r²SCAN+U gives CaV4O10 in Pmm2 an isochoric specific heat at 298 K of 0.670 J/(g K).
DFT (r2SCAN) predicts that LaCuMnSe3 in #11 has an isochoric specific heat at 298 K of 0.293 J/(g K).
DFT (r2SCAN) predicts that NASICON-type KSn2(PO4)3 has an isochoric specific heat at 298 K of 0.527 J/(g K).
r²SCAN+U predicts that Ba3Mo2O8 in #5 has an isochoric specific heat at 298 K of 0.363 J/(g K).